First-principles data

## bare MgO(100) surface, surface Mg atom (bonded to 5 O, and to F of the adsorbate; 0.1 Å above the adsorbate-free surface's top heavy atom) beside reacted NF3 (split into FN (on Mg and O) and 2 × F (on Mg)), adsorbate coverage of 0.71 per nm²
r2SCAN ΔSCF on r2SCAN+rVV10 geometries results
remark: its lab check passed, but had no case like this; other products may be lower
XPS chemical shift of Mg 2p3/2 from the substrate component: 0.99 eV
initial-state contribution to the Mg 2p3/2 core-level shift relative to the substrate peak: 0.70 eV
final-state contribution to the Mg 2p3/2 core-level shift relative to the substrate peak: 0.29 eV